DFT-PBEsol run on Hf3Zn2In, (101) film, about 12 Å thick ({301} on the underlying tetragonal axes), with Cu for the outermost Zn finished: work function Φ = 4.1 eV
rev-vdW-DF2 run on (10-10)-oriented Y3PtIn3Sn2 surface [P-62m], 13.0 Å slab finished: work function Φ = 3.7 eV